Formula, Space group, Method, me* along c [m₀], Conduction-band effective mass along b [m₀], Electron mass parallel to the a-axis [m₀]
Cs2PdBrCl3, No. 38, r2SCAN+rVV10, 0.88, 1.0, 49